Calculated properties

r²SCAN gives orthorhombic K8Na4P2BiSb [Imm2, No. 44] a ΔH_mix relative to K4Na2PSb (P-6m2) and K4Na2PBi (P-6m2) of 0.159 meV atom⁻¹.
GFN1-xTB (tight binding) predicts that monoclinic ordered Ge0.375Sn0.125Si0.5 [Cm, No. 8] has a ΔH_mix relative to Ge3Si5 (I-42m) and Ge3Sn5 (I-42m) of -25.12 meV atom⁻¹.
HSE06+D3(BJ) predicts that monoclinic TaTi2Sn2Se10 [C2/m, No. 12] has a theoretical band gap of 0.00 eV.
OFR2 gives rhombohedral Mg4NiCu2 [R-3m, No. 166] a DOS near E_F (about ±0.2 eV) of 0.409 states/eV per atom.
GGA-PBEsol predicts that MgPtIn [F-43m] has a DOS near E_F (about ±0.4 eV) of 0.429 states/eV per atom.
r²SCAN predicts that a neutral N monovacancy (V_N) (next to 6 In) in tetragonal YSc2In3N6 [P4/mmm, No. 123] (48-atom cell) has an average nearest-neighbor outward relaxation at the defect site of 0.030 Å and a largest displacement of a host atom of 0.042 Å.
r²SCAN predicts that a substitutional Cu impurity at the Ni site (Cu_Ni) in Heusler LiNi2Ge (1 in 16) has a DOS near E_F (about ±0.4 eV) of 0.555 states/eV per atom.
GGA-PBEsol gives a thin film exposing the (10-10) face of Nb6CN2 (about 9 Å thick (on the ordered crystal's own axes)) a DOS near E_F (about ±0.2 eV) of 0.688 states/eV per atom.